{"formula": "BiRh₂Sr₅", "sg": "No. 140", "xc": "r2SCAN", "rigidity modulus [GPa]": 17.6, "Young's modulus [GPa]": 44.6, "Poisson's ratio (μ)": 0.27, "mass per unit volume [g/cm³]": 5.45, "bulk modulus [GPa]": 31.0, "universal anisotropy": 0.42}
{"formula": "Cr₁₉S₃₀", "sg": "No. 2", "xc": "r2SCAN", "E_form [eV atom⁻¹]": -0.98}
{"formula": "Sc₆Se₅Sn", "sg": "No. 12", "xc": "r2SCAN", "occupation n_4p per Se atom": 4.8, "occupied Se 4p band center relative to the Fermi level [eV]": -5.15}
{"formula": "Rb2Ce2USe6", "sg": "C2/m", "xc": "HSE06", "calculated lowest direct bandgap [eV]": 2.65}